Formula, Case, Method, Remark, "log10 of the net rate per site in s⁻¹ at 150 °C, for this reaction in the absence of competing ones", "log10 of the net rate per site in s⁻¹ at 250 °C, for this reaction in the absence of competing ones", "log10 of the net rate per site in s⁻¹ at 350 °C, for this reaction in the absence of competing ones", "log10 of the net rate per site in s⁻¹ at 450 °C, for this reaction in the absence of competing ones"
hydroxylated monoclinic HfO2(-111) slab with a terminal OH density of 2.3 nm⁻² and a bridging OH density of 2.3 nm⁻², "reaction RuCp2 → Ru(C5H5)* + C5H5* (RuCp2 = bis(cyclopentadienyl)ruthenium), 1.31 nm² periodic slab, gas held at 10 Pa", transition-state theory on optB88-vdW//r2SCAN+rVV10, "r2SCAN+rVV10 missed its lab check on sticking probabilities; the adsorbed and transition states count from slightly different forms of the surface; the product can fall back, so it assumes a further step that takes 1 s; with estimated vibrations", -20.6, -19.2, -18.2, -17.4